Computed values

An ordered monolayer of the thiol C6H5F9S (R-SH → RS* + ½ H2, R = 1H,1H,2H,2H-perfluorohexyl) on bare Mo(110) (2.86 molecules per nm², 1 per cell) was studied in BEEF-vdW on rev-vdW-DF2 geometries (remark: this kind of calculation missed its lab check; such changes were mostly too negative), where its change in work function on coating equals -0.04 eV. Within a collision-limit estimate on ωB97M-V//PBE0-D3(BJ) with Lindemann falloff, the gas-phase reaction cyclo[C(CH2CH3)CH2CH2CH2CH2CH] → cyclo[C(CH2CH3)CH2CH2CH2CHCH] + H (remark: not checked against measurements) is found to have a log10 of an upper bound on the rate constant in s⁻¹ (300 °C, in 100 Pa of N2) of -14.6. Within PBEsol on HSE06 geometries, the Va_O–Va_O complex in zircon-type hafnium(IV) silicate (charge +1, spin 1/2, about C2v symmetry, nucleus: O with 1 Si at 1.65 Å and 2 Hf at 2.10 to 2.25 Å, 3.81 Å from the atom with the most spin, mean of 2 alike) is found to have an isotropic ¹⁷O hyperfine coupling a of -2.70 MHz, an axial ¹⁷O hyperfine coupling b (A∥ = a + 2b) of -1.44 MHz and a net spin on the atom (in its Voronoi cell) of 0.033 electrons. Within HSE06 on r2SCAN geometries, 90° Shockley partials in germanium (Fd-3m) (Burgers vector 1/6⟨112⟩, line along ⟨110⟩, glide plane (111), core structure: glide set, with the single-period reconstruction, dipole array with cores 20 Å apart) (remark: not checked against measurements) is found to have a line energy (core, elastic and stacking fault parts) of 0.534 eV/Å. Within HSE06 ΔSCF on r2SCAN geometries, an O atom (of a hydroxyl; neighbours Zn at 2.02 Å (which has 4 O), In at 2.29 Å (6 O), Zn at 2.32 Å (5 O); H at 0.970 Å; 0.97 Å from the defect) at interstitial H (charge +1; as a hydroxyl; nearest metals Zn at 2.3 Å, Zn at 2.6 Å, Zn at 2.7 Å, In at 2.8 Å and In at 2.8 Å) in amorphous 4:2:3 indium-gallium-zinc oxide (remark: a learned potential made the glass; without the cell's charged background, about 0.2 eV higher per unit of positive charge) is found to have a core-level O 1s binding-energy shift (relative to its element's mean in the defect-free film) of 1.76 eV. the process SiF2Cl(g) + e⁻ → SiFCl(g) + F⁺(g) + 2e⁻ was studied in ωB97M-V//ωB97X-D3(BJ) (remark: not checked against measurements), where its thermochemical threshold energy at 0 K equals 21.82 eV. the second transition state in the aqueous cleavage of the Si-H bond of Si(GeH3)F2-H (a cluster model of SiGe) by HF2⁻ (3 further explicit waters, etchant at 1 mol/L, associative path; at this point: Si-F forms and H transfer) was studied in ωB97M-V/SMD//B3LYP-D4, where its Si-H Wiberg bond order (bond to the leaving group) equals 0.82, its intrinsic atomic orbital charge on the central Si equals 1.43 e, its intrinsic atomic orbital charge on the leaving H equals -0.26 e and its Si-F Wiberg bond order (forming bond) equals 0.18. Within RPBE//rev-vdW-DF2, trimolybdenum silicide(110) (Pm-3n) (outer planes as cut: Mo2/Mo2/Si2/Mo2 at depths of 0.0/0.9/1.7/2.6 Å) (remark: not checked against measurements) is found to have a work function of 4.41 eV. L12 Pt3Zn (Pm-3m) (r2SCAN structure) was studied in DFT-PBEsol, where its product ρλ of resistivity and mean free path (constant mean free path) equals 6.81 ×10⁻¹⁶ Ω m². Within harmonic transition-state theory on r2SCAN+rVV10//rev-vdW-DF2, the reaction CO2* → CO* + O* on Si-terminated IrSi(011) (axes b < a < c) (remark: the same calculation in rev-vdW-DF2 missed its lab check on barriers) is found to have a log10 of the forward rate constant in s⁻¹ (200 °C) of 6.0, a log10 of the forward rate constant in s⁻¹ (300 °C) of 7.3, a log10 of the forward rate constant in s⁻¹ (400 °C) of 8.2, a log10 of the backward rate constant in s⁻¹ (300 °C, per site at unit coverages) of 10.9 and a log10 of the reaction probability per collision from the gas (300 °C) of 0.0. adsorbed Rh(CH3)Cl2 on Rh(111) was studied in rev-vdW-DF2, where its shortest bond from adsorbate Rh to surface Rh equals 2.48 Å, its shortest bond from adsorbate Cl to surface Rh equals 2.45 Å, its Rh-C bond length within the adsorbate equals 2.05 Å, its C-H bond length within the adsorbate equals 1.10 Å and its Rh-Cl bond length within the adsorbate equals 2.33 Å. Within r2SCAN on HSE06 geometries, a N_i center in β-trisilicon tetranitride (charge 0, spin 1/2, about Cs symmetry, nucleus: N with 3 Si at 1.71 to 1.74 Å, 3.7 Å from the atom with the most spin, mean of 2 alike) is found to have a quadrupole coupling eQVzz/h of ¹⁴N of -2.22 MHz and a net spin on the atom (in its Voronoi cell) of 0.024 electrons.